{"compound": "diamond-cubic germanium", "space_group": "#227", "system": "cobalt at a substitutional site (Co_Ge), charge 0, 1 unpaired e⁻, defect conc. 1E20/cm³", "method": "PBEsol (partly with r2SCAN force constants) + T-matrix and Boltzmann transport", "remark": "the same calculation in r2SCAN missed its lab check; leaves out scattering by the defect's spin or reorientation; from a small supercell, whose images affect the defect strongly; the host's gap nearly or wholly closes in this functional; sensitive to a small gap between the defect's levels", "lattice thermal conductivity at 300 K (free paths limited by boundaries to 20 nm) [W/(m K)]": 5.50, "lattice thermal conductivity at 300 K (free paths limited by boundaries to 100 nm) [W/(m K)]": 10.0, "lattice thermal conductivity at 300 K (free paths limited by boundaries to 1000 nm) [W/(m K)]": 16.7}
{"compound": "silicon-I", "system": "manganese at a substitutional site (Mn_Si), q = +1, S = 2/2, without phonon–carrier scattering, n_def = 1×10²⁰ cm⁻³", "method": "r2SCAN + T-matrix and Boltzmann transport", "remark": "this method missed its lab check on dopants that give free carriers; leaves out scattering by the defect's spin or reorientation", "lattice thermal conductivity at 300 K (with only the defect's mass change) [W/(m K)]": 126, "lattice thermal conductivity at 300 K (with only the defect's force-constant change) [W/(m K)]": 83.1}
{"compound": "wurtzite zinc(II) oxide", "space_group": "#186", "system": "platinum-on-zinc substitution (Pt_Zn), charge 0, 2 unpaired electrons, off-site Pt relaxation, defect density 1×10^20 cm^-3, orientation-averaged", "method": "PBEsol (partly with r2SCAN force constants) + T-matrix and Boltzmann transport", "remark": "the same calculation in r2SCAN missed its lab check; leaves out scattering by the defect's spin or reorientation; sensitive to a small gap between the defect's levels", "lattice thermal conductivity at 300 K (with only the defect's mass change) [W/(m K)]": 29.6, "lattice thermal conductivity at 300 K (with only the defect's force-constant change) [W/(m K)]": 26.8}
{"compound": "w-aluminum nitride", "system": "silver-on-aluminum substitution (Ag_Al), charge state +1, 3 unpaired electrons, free-carrier scattering neglected, defect concentration 1 × 10²⁰ cm⁻³, directionally averaged", "method": "HSE06 (partly with r2SCAN force constants) + T-matrix and Boltzmann transport", "remark": "the same calculation in r2SCAN missed its lab check on dopants that give free carriers; the defect's scattering is probably a little low; leaves out scattering by the defect's spin or reorientation; from a small supercell, whose images affect the defect strongly", "lattice thermal conductivity at 300 K (free paths limited by boundaries to 20 nm) [W/(m K)]": 27.6, "lattice thermal conductivity at 300 K (free paths limited by boundaries to 100 nm) [W/(m K)]": 54.0, "lattice thermal conductivity at 300 K (free paths limited by boundaries to 1000 nm) [W/(m K)]": 80.2}
{"compound": "beta-gallia", "space_group": "#12", "system": "silicon interstitial defect (Si_i), q = +4, defect density 1×10²⁰ cm⁻³, without phonon-carrier scattering, orientational average", "method": "HSE06 (partly with r2SCAN force constants) + T-matrix and Boltzmann transport", "remark": "the same calculation in r2SCAN missed its lab check on dopants that give free carriers; the defect's scattering is probably a little low; rough, as a distortion around the defect is nearly unstable", "lattice thermal conductivity at 300 K (with only the defect's force-constant change, as if it had no mass) [W/(m K)]": 8.29}
{"compound": "cubic boron arsenide", "space_group": "#216", "system": "tungsten interstitial defect (W_i), neutral charge state", "method": "HSE06 (partly with r2SCAN force constants) + T-matrix and Boltzmann transport", "remark": "the same calculation in r2SCAN missed its lab check; from a small supercell, whose images affect the defect strongly", "lattice thermal conductivity at 300 K (1e17 defects/cm³) [W/(m K)]": 1530, "lattice thermal conductivity at 300 K (1e18 defects/cm³) [W/(m K)]": 1020, "lattice thermal conductivity at 300 K (1e19 defects/cm³) [W/(m K)]": 303, "lattice thermal conductivity at 300 K (1e20 defects/cm³) [W/(m K)]": 75.4}
{"compound": "4H-silicon carbide", "space_group": "#186", "system": "hydrogen-on-carbon substitution (H_C), polytype 4H, site C(k), defect charge -1, H off-site after relaxation, free-carrier scattering excluded, directional avg.", "method": "r2SCAN + T-matrix and Boltzmann transport", "remark": "this method missed its lab check on dopants that give free carriers; the defect's scattering is probably a little low; rough, as a distortion around the defect is nearly unstable", "lattice thermal conductivity at 300 K (1e17 defects/cm³) [W/(m K)]": 425, "lattice thermal conductivity at 300 K (1e18 defects/cm³) [W/(m K)]": 394, "lattice thermal conductivity at 300 K (1e19 defects/cm³) [W/(m K)]": 269, "lattice thermal conductivity at 300 K (1e20 defects/cm³) [W/(m K)]": 103}
{"compound": "ZnInGaO4 (indium gallium zinc oxide)", "space_group": "#160", "system": "potassium-on-indium substitution (K_In), ordered host, defect charge -2, defect density 1E20/cm³, carrier scattering of phonons omitted, direction-averaged", "method": "PBEsol (partly with r2SCAN force constants) + T-matrix and Boltzmann transport", "remark": "the same calculation in r2SCAN missed its lab check on dopants that give free carriers; the defect's scattering is probably a little low; the real, disordered material conducts heat much less well", "lattice thermal conductivity at 300 K (with only the defect's force-constant change) [W/(m K)]": 18.5}